DFT results

r2SCAN gives interstitial Be diffusion in HfN (hafnium nitride) (Fm-3m, No. 225) a Bader atomic charge of beryllium in the transition-state configuration of 1.48 e, a magnetic moment of Be at the transition state of 0 μ_B, a relaxation volume at the saddle point of 10.6 Å^3 and a minimum Be-N distance at the transition state of 1.57 Å.

r2SCAN gives Be migration by the interstitial mechanism in V2N (P-31m) a QTAIM charge of Be in the ground-state configuration of 0.38 e, a Be magnetic moment in the lowest-energy configuration of 0 μ_B, a defect-induced volume change upon relaxation, lowest-energy state of 7.4 Å^3, a shortest Be-V distance in the lowest-energy state of 2.09 Å and a shortest Be-N distance in the lowest-energy state of 2.29 Å.

r2SCAN gives the Be–O complex (Be(Si)–O(i)) in 4H-silicon carbide (P63mc, No. 186) (4H polytype, charge 0, on the Si site with 4 C at 1.89 to 1.90 Å, atom: Be with 1 O at 1.50 Å and 2 C at 1.71 Å, part of the defect) a ground-state q_Bader(Be) of 1.64 e.

r2SCAN gives Be migration by the vacancy mechanism in TiSi2 (Cmcm) (on Si's site, paired with a vacancy of Si, axes a < c < b) a Bader atomic charge of beryllium in the transition-state configuration of 0.86 e, a magnetic moment of Be at the transition state of 0 μ_B, a relaxation volume at the saddle point of -7.7 Å^3, a minimum Be-Ti distance at the transition state of 2.49 Å and a minimum Be-Si distance at the transition state of 2.59 Å.